Calculated properties

Crystal; Symmetry; Theory; Result
CuGe3As4; Pmn2_1, no. 31; r2SCAN; "average QTAIM atomic volume of Cu 15.9 Å^3; average QTAIM atomic volume of Ge 20.0 Å^3; average QTAIM atomic volume of As 25.9 Å^3"
CrRu2Zn; P4/mmm; r2SCAN; "average QTAIM atomic volume of Cr 9.3 Å^3; average QTAIM atomic volume of Ru 16.1 Å^3; average QTAIM atomic volume of Zn 10.8 Å^3"